| compound | symmetry | case | functional | remark | result |
|---|---|---|---|---|---|
| clean m-ZrO2(-111) | - | Al atom (bonded to O and 2 C, and to O of the surface) of intact adsorbed AlMe2(OiPr), adsorbate coverage of 0.75 per nm² | r2SCAN ΔSCF on r2SCAN+rVV10 geometries | its lab check passed, but had no case like this; its calibration, in a metal, may not carry over | core-level Al 2p3/2 binding energy (from the vacuum level of the adsorbate-free surface, calibrated to one measured line) 78.30 eV |
| hexafluoroacetylacetone (enol) adsorbed on hydroxylated monoclinic HfO2(-111), with 2.3 terminal OH, 2.3 bridging OH and 2.3 H2O per nm² | - | coverage 0.76 per nm², reacted: split into C5HO2F6 (on Hf) and H (on O), 1 O-H bond opened | ωB97M-V//r2SCAN+rVV10 | not checked against measurements; other products may be lower | reactive adsorption energy from the gas (negative if exothermic) -1.62 eV |
| amorphous InGaZnO4 with 6.9 OH/nm² | - | band of the bend of OH bonded to Mo (mixed with the torsion of OH bonded to Mo; one mode per cell) at the reacting site after the step O-MoO2Cl* + H2O → O-MoO2(OH)* + HCl (earlier: MoO2Cl2 binds at O-H and loses Cl as HCl), 1.2 nm² surface cell | r2SCAN+rVV10 | one small patch, and a learned potential made the glass; the product may have lower forms | share of the named motion in the band 54 % |
| reaction Ir(cyclo[CCH2CH2CHCHCH2CH2CH])(Cp)* → Ir(Cp)* + cyclo[CCH2CH2CHCHCH2CH2CH]* on Ir(111) | - | - | harmonic transition-state theory on r2SCAN+rVV10//rev-vdW-DF2 | the same calculation in rev-vdW-DF2 missed its lab check on barriers; an adsorbate's ring lies on the surface, and has nearly left its metal; no saddle was found on the path | log10 of the forward rate constant in s⁻¹ (200 °C) -1.0; log10 of the forward rate constant in s⁻¹ (300 °C) 1.8; log10 of the forward rate constant in s⁻¹ (400 °C) 3.7 |
| gas-phase ligand exchange between Ir(hfac)(CO)2 and AlCl3 yielding IrCl(CO)2 and Al(hfac)Cl2 | - | hfac: hexafluoroacetylacetonate | ωB97X-D3(BJ) | - | transition-state entropy at 298 K and 1 bar (relative to the separated reactants, singlet path, step 2 of 2) -191.6 J/(mol K); zero-point contribution to the transition-state enthalpy (relative to the separated reactants, singlet path, step 2 of 2) 2.2 kJ/mol |
| bare (111)-oriented Al | - | band of the Mo-C stretch of C bonded to Mo and O (one mode per cell) at the reacting site after the step Mo(CO)6 → Mo(CO)5* + CO*, 1.1 nm² surface cell | DFT-PBEsol | such values missed their lab check in r2SCAN+rVV10; the product may have lower forms | harmonic wavenumber 415 cm-1 |
| O-covered Ag(100) at a coverage of 0.8 O atoms/nm², starting from the clean surface | - | removal of one surface atom as AgO(g), 1.33 nm² supercell | r2SCAN+rVV10 | not checked against measurements; an upper bound | removal energy (at the easiest site found, with any ligands taken from the surface) 5.26 eV |
| reaction Ni(Me-amd)2* + O* → Ni(Me-amd)* + CH3NC(CH3)(O)NCH3* on Ni(111) | - | Me-amd: N,N'-dimethylacetamidinate | r2SCAN+rVV10//rev-vdW-DF2 | the same calculation in rev-vdW-DF2 missed its lab check; its magnetic state may differ from rev-vdW-DF2's; only an estimate, as no saddle converged | activation barrier from the separately adsorbed reactants 2.35 eV |
| amorphous indium-gallium oxide (1:5 In:Ga) | - | Ga atom (bonded to 4 O; 2.74 Å from the defect) at an O vacancy (charge +2; the missing O was bonded to 2 Ga; nearest metals Ga at 2.7 Å, Ga at 2.7 Å, Ga at 2.9 Å, Ga at 2.9 Å and Ga at 3.4 Å) | LAK on r2SCAN geometries | such values missed their lab check; a learned potential made the glass; includes a lasting rearrangement of the glass; the sign means little, as η is near 1 | quadrupole coupling C_Q of ⁷¹Ga -31.7 MHz |
| adsorbate-free Mo (110) facet | - | N atom (bonded to 2 C and Si, and to Mo of the surface) of intact adsorbed SiH3(NMe2), adsorbate coverage of 0.89 per nm² | r2SCAN ΔSCF on r2SCAN+rVV10 geometries | its lab check passed, but had no case like this; at best metastable, as a reacted form is lower | core-level N 1s binding energy (from the Fermi level, calibrated to one measured line) 398.85 eV |
| α-cristobalite SiO2(101) with 4.9 single silanols per nm² | - | reaction O-Hf(C5H5)(NMe2)2* + O → O-HfO(C5H5)(NMe2)* + NMe2 (ligand's substitution by a radical; following O-H* + HfCp(NMe2)3 → O-Hf(C5H5)(NMe2)2* + HNMe2; the grafted Hf is bonded to one O of the surface), 1.63 nm² cell | r2SCAN+rVV10 | - | zero-point correction to the reaction energy (from the separated reactants to the separated products) -0.05 eV |
| Si | - | defect pair of substitutional silver and interstitial hydrogen, charge 0, spin 1, about C3v symmetry, nucleus: Si with 4 Si at 2.34 to 2.36 Å, 3.71 Å from the atom with the most spin, mean of 9 alike | DFT-HSE06 | not fully relaxed; the isotropic part lacks core polarization | principal ²⁹Si hyperfine value (smallest in size) -7.47 MHz; principal ²⁹Si hyperfine value (middle in size) -7.77 MHz; principal ²⁹Si hyperfine value (largest in size) -13.5 MHz |
| gaseous Cr(CO)4(CNMe) | - | name: tetracarbonyl(methyl isocyanide)chromium | binary-encounter-Bethe (BEB) theory on Hartree-Fock orbitals with an ωB97M-V threshold | not checked against measurements; its ionization threshold is unsure | electron-impact ionization rate coefficient (Maxwellian electrons, kT = 2 eV) 1e-15 m³/s; electron-impact ionization rate coefficient (Maxwellian electrons, kT = 3 eV) 5.1e-15 m³/s; electron-impact ionization rate coefficient (Maxwellian electrons, kT = 5 eV) 2.5e-14 m³/s; electron-impact ionization rate coefficient (Maxwellian electrons, kT = 10 eV) 1.2e-13 m³/s |
| interstitial F in amorphous In-Ga-O with an In/Ga atomic ratio of 3/1 | - | site where it relaxes to a fluoride ion in the -1 charge state, F coordinated to Ga (1.98 Å) and In (2.24 Å), Fermi level at the CBM, relative to ½F2 | HISS | a learned potential made the glass; not checked against measurements; one site in one model; includes a lasting rearrangement of the glass | formation energy (charge -1) -3.22 eV |
| O vacancy with one H inside, in amorphous InTaO (cation ratio In:Ta = 5:1) | - | mean of the values at the individual sites | r2SCAN + transition-state theory | a learned potential made the glass; not checked against measurements; in r2SCAN it would probably ionise first at some sites | log10 of the lowest-barrier hop's rate per second (charge +1, from H on metal to a hydroxyl, at 100 °C) -2.2; log10 of the lowest-barrier hop's rate per second (charge +1, from H on metal to a hydroxyl, at 250 °C) 2.2; log10 of the lowest-barrier hop's rate per second (charge +1, from H on metal to a hydroxyl, at 400 °C) 4.7 |
| dissociation of [Zr(C4H4O6)(H2O)6]²⁺ into [Zr(C4H4O6)(OH)(H2O)4]⁺, H2O and H⁺ in water | - | ligand, in any protonation state: L-tartrate | ωB97M-V/SMD//B3LYP-D4 with 12 explicit outer waters | this method missed its lab check; the method's mean absolute error on like measurements is 1.6 log units | pKa at 25 °C 5.6; standard Gibbs energy of reaction at 25 °C 32.2 kJ/mol |
| ZrC | Fm-3m, #225 | bound F–vacancy pair, with the vacancy on the C site, | PBEsol on rescaled r2SCAN geometries | not checked against measurements | log10 of the vacancies per host atom needed to trap half of the F (100 °C) -51.8; log10 of the vacancies per host atom needed to trap half of the F (400 °C) -28.3; log10 of the vacancies per host atom needed to trap half of the F (800 °C) -17.4 |
| reaction Ru(dmbd)(CO)3* → Ru(dmbd)(CO)2* + CO* on Ru(10-15) precovered with 11.8 H per nm² | - | 1.69 nm² cell, dmbd: 2,3-dimethylbutadiene | rev-vdW-DF2 | - | Ru-C distance in the transition state (breaking bond) 2.63 Å; magnitude of the transition state's imaginary frequency (rigid slab) 34 cm-1; net Bader charge on the adsorbate in the transition state -1.17 e; zero-point correction to the forward barrier 0.01 eV |
| interstitial C near the polar-face SiO2/4H-SiC interfaces, model 3 | - | 4.9 Å past interface 1 into amorphous SiO2 on the 4H-SiC(0001) Si face, bonds to 1 O and 1 Si when charged +2, to 1 O and 2 Si when charged -1 | HISS | one site in one model; a metastable level in HSE06; includes a wider rearrangement of the stack; the defect moves or rebonds away from this site; not converged with the cell's size; its depth differs with its charge; the same calculation in HSE06 missed its lab check | transition level above valence band of 4H-SiC (+2/+1) 0.60 eV |
| H-covered Ge(001)-2×1 | - | reaction SiH3CH3(g) + H* → SiH2CH3* + H2(g) (exchange with a surface group; the two bonds swap partners) at a surface Ge atom, 2.56 nm² cell | RPBE//r2SCAN+rVV10 | not checked against measurements | adsorption energy before reaction (negative if bound) 0.20 eV; reaction energy (from the separated reactants to the separated products) -0.04 eV; reaction energy (from the separated reactants to the adsorbed products, before desorption) -0.05 eV; desorption energy of the gaseous product 0.01 eV |
| interstitial H near the interface of HfO2/SiO2 on Si(001) | - | 1.3 Å into the amorphous SiO2 from interface 1, the upper (001) face of Si against SiO2, bonded to 1 Si at charge +1, bonded to 1 Si at charge -1 | DFT-HSE06 | one site in one model; a metastable level; its rebonding leaves an atom further out short of a bond; not converged with the cell's size; this method missed its lab check | transition level above valence band of Si (+1/0) 0.34 eV; transition level below conduction band of Si (+1/0) 0.78 eV; transition level above valence band of amorphous SiO2 (+1/0) 4.20 eV; transition level below conduction band of amorphous SiO2 (+1/0) 3.27 eV; transition level above valence band of amorphous HfO2 (+1/0) 3.54 eV; transition level below conduction band of amorphous HfO2 (+1/0) 2.02 eV |
| adsorbate-free Ti (0001) facet | - | C atom (in C5H14NSi; bonded to 2 H and N, and to 3 Ti of the surface) of reacted SiMe3(NMe2) (split into C5H14NSi (on Ti) and H (on Ti)), adsorbate coverage of 0.84 per nm² | r2SCAN on r2SCAN+rVV10 geometries | other products may be lower | Bader charge of C (ground state) -0.31 e; Bader charge of C (with the core hole, counting its charge) -0.97 e; adsorbate's gain of Bader electrons with the core hole (which overstates the charge transfer) 0.57 |
| amorphous InGaZnO_x (In/Ga/Zn molar ratio 10/1/1) | - | O atom (bonded to 4 In; 3.42 Å from the defect) at interstitial H (charge -1; as a hydroxyl; nearest metals In at 2.5 Å, In at 2.7 Å, In at 2.8 Å, Ga at 2.8 Å and Ga at 2.9 Å) | DFT-r2SCAN | such values missed their lab check; a learned potential made the glass; it may ionize in a larger cell; metals trap two of the electrons, and in HSE06 such forms are almost never as stable as charge +1 | quadrupole coupling C_Q of ¹⁷O 2.65 MHz; field-gradient asymmetry η 0.66 |
| Ge–Si bond scission in aqueous GeH(SiH3)(OH)-SiH3, a molecular model of SiGe, by H2O with the aid of H3PO4 | - | 3 additional explicit water molecules, 1 M etchant, direct pathway without adduct formation | LC-ωPBE-D3(BJ)/SMD//B3LYP-D4 | this method missed its lab check; in ωB97M-V/SMD it lies below a neighboring minimum, so is no barrier from that side | Gibbs energy of the second transition state relative to the separated reactants (H transfer, 25 °C) 173.7 kJ/mol; Gibbs energy of the third transition state relative to the separated reactants (2 H transfers, 25 °C) 167.1 kJ/mol |
| adsorbate-free Pd (111) facet | - | C atom (in C6H14NSi; bonded to 3 H and C; one of 4 alike) of reacted SiH3(NiPr2) (split into C6H14NSi (on Pd) and 3 × H (on Pd)), adsorbate coverage of 0.95 per nm² | PBEsol ΔSCF on r2SCAN+rVV10 geometries | its lab check passed, but had no case like this; other products may be lower; the hole is probably overscreened in this small cell | core-level C 1s binding energy (from the Fermi level, calibrated to one measured line) 284.45 eV |
| SiGe (F-43m) with Be on 3.12% of the Si sites (7.3×10²⁰ cm⁻³) | - | ordered alloy, periodic array of neutral dopants, at the undoped r2SCAN lattice, no spin-orbit coupling | TASK on r2SCAN geometries | the same calculation in HSE06 missed its lab check | optical effective mass of the holes 0.327 m_e; unscreened plasma energy 2.48 eV |
| isolated P adatom on Au(111) | - | - | transition-state theory on RPBE with r2SCAN+rVV10's prefactor | the same calculation in r2SCAN+rVV10 missed its lab check on barriers | rate per path of hopping in the easiest direction (25 °C) 5.7e+06 s⁻¹; rate per path of hopping in the easiest direction (100 °C) 9.3e+07 s⁻¹; rate per path of hopping in the easiest direction (250 °C) 2.2e+09 s⁻¹; rate per path of hopping in the easiest direction (400 °C) 1.3e+10 s⁻¹ |
| bare InAs(110) | - | band of the symmetric C-H stretch of CH3 bonded to Si (3 modes per cell) at the reacting site after the step SiMe3(NMe2) → SiMe3* + NMe2*, 1.6 nm² cell | r2SCAN+rVV10 | not checked against measurements; the product may have lower forms | infrared intensity (per cell, field normal to the surface) 3.3 km/mol |
| near-interfacial O_i defect in the a-SiO2/single-layer MoS2 heterostructure | - | 0.1 Å into the monolayer MoS2 from interface 1, bonded to 1 S at charge 0, bonded to 1 S at charge -2 | HSE06+D3(BJ) | one site in one model; a charge may be bound only by the small cell; this method missed its lab check | isotropic Mo-95 hyperfine coupling of the atom with the most spin (charge state -1) 8.6 MHz |
| Rh(hfac)(CO)2 adsorbed on Rh(211) precovered with 1.1 hfac per nm² | - | 1.78 nm² cell, hfac: hexafluoroacetylacetonate | optB88-vdW//rev-vdW-DF2 | the same calculation in rev-vdW-DF2 missed its lab check on clean surfaces; it binds differently on the clean surface | change in adsorption energy from the clean surface (positive if weaker) 0.56 eV |
| the gas-phase ligand exchange GaF3 + SiCl(CH3)3 → GaClF2 + SiF(CH3)3 | - | - | transition-state theory with Eckart tunneling on ωB97M-V//ωB97X-D3(BJ) | not checked against measurements; overstated, as the saddle lies below the reactants | log10 of the reaction probability per collision (100 °C, high-pressure limit) -0.7; log10 of the reaction probability per collision (200 °C, high-pressure limit) -1.6; log10 of the reaction probability per collision (300 °C, high-pressure limit) -2.2; log10 of the reaction probability per collision (400 °C, high-pressure limit) -2.6 |
| Pt2Si | I4/mmm | free-standing 0.45 nm diameter [100] nanowire, 4 atoms per repeat, as Pt2Si2, 300 K, current along the wire | DFT-r2SCAN | not checked against measurements | ballistic conductance (Fermi level shifted by -0.2 eV) 2.14 G₀; ballistic conductance (Fermi level shifted by -0.1 eV) 1.74 G₀; ballistic conductance (Fermi level shifted by +0.1 eV) 1.87 G₀; ballistic conductance (Fermi level shifted by +0.2 eV) 1.99 G₀ |